compound	symmetry	system	theory	isomer shift (IS) at the Ru site relative to Ru metal [mm/s]	nuclear quadrupole coupling constant of ruthenium [mm/s]	V_zz at the Ru nucleus [×10²¹ V/m²]	asymmetry parameter of the electric field gradient at Ru
Zr3FeRu2	P4/mmm	99Ru Mössbauer spectrum	DFT-r2SCAN	-0.03	0.04	0.49	0.00
Ru2LaB2	I4/mmm, no. 139	Ru-99 Mossbauer data	DFT-r2SCAN	-0.10	1.22	15.7	0.00
Ru4AlSi3	I4/mmm	99Ru Mössbauer spectrum	DFT-r2SCAN	-0.43	-0.09	-1.10	0.51
Ga2Ru2Ca2C	C2/m, no. 12	Ru-99 Mossbauer data	DFT-r2SCAN	-0.16	0.46	5.94	0.63
Li2RuO3	C2/m	99Ru Mössbauer spectrum	DFT-r2SCAN	-0.23	-0.81	-10.5	0.63
RuSr2TlO6	C2/m, no. 12	Ru-99 Mossbauer data	DFT-r2SCAN	0.04	-0.04	-0.55	0.71
Sr2Ru2Rh3B4	Fmmm	99Ru Mössbauer spectrum	DFT-r2SCAN	-0.06	1.06	13.6	0.35
Ga4Rh2RuCa	R-3m, no. 166	Ru-99 Mossbauer data	DFT-r2SCAN	-0.67	-0.20	-2.64	0.00
Ru2NiZrB	P4/mmm, no. 123	Ru-99 Mossbauer data	DFT-r2SCAN	-0.22	0.69	8.86	0.73
Cs2Ru(NO)Cl5·2H2O	P2_1/c, no. 14	Ru-99 Mossbauer data	DFT-r2SCAN	-0.30	0.56	7.29	0.04
RuNdBa2O6	C2/m, no. 12	Ru-99 Mossbauer data	DFT-r2SCAN	0.09	0.02	0.26	0.12
RuVAs	Pnma, no. 62	Ru-99 Mossbauer data	DFT-r2SCAN	-0.41	-0.19	-2.44	0.11